First-principles data

Compound & Symmetry & Functional & Result \\
\hline
rhombohedral LaAu$_2$Al & R-3m, rhombohedral & DFT (r2SCAN) & electrons per atom (filled shells, Al 3p) 2.5; band centre from the Fermi level (filled shells, Al 3p) -3.04 eV \\
orthorhombic TiRh$_6$In$_5$ & Cmmm, orthorhombic & DFT (r2SCAN) & colour CIELAB (L*) 79; colour CIELAB (a*) -2; colour CIELAB (b*) 0.00; colour CIELAB (C*) 2 \\
Ca1 Co1 Fe1 Si2 & I-4m2 & DFT (r2SCAN) & mean spins with what they induce (Fe) 0.96 μB \\
hexagonal Sc$_2$WB$_6$ & P6/mmm, hexagonal & DFT (r2SCAN) & states at Fermi level with spin-orbit coupling 0.11 per eV per atom; cohesive energy with spin-orbit coupling 6.67 eV/atom \\